First-principles data

the reaction RhO(CH2CHCHCH2)* → RhO* + CH2CHCHCH2* on Rh(100) by rev-vdW-DF2 (remark: this method missed its lab check) → activation barrier from the adsorbed reactant 0.42 eV
elementary step HI_ad → H_ad + I_ad on the Ir(111) surface in the presence of 2.9 coadsorbed PF3 per nm², periodic surface cell of 1.03 square nanometres by r2SCAN+rVV10//rev-vdW-DF2 (remark: the same calculation in rev-vdW-DF2 missed its lab check on clean surfaces' barriers; the saddle is mainly another motion than the bond's breaking) → activation barrier from the adsorbed reactant 0.07 eV, reverse activation barrier from the separately adsorbed products 1.95 eV